- hexagonal CoMnSi (P6_3/mmc), no spin: r2SCAN formation energy from the elements 0.0 eV atom⁻¹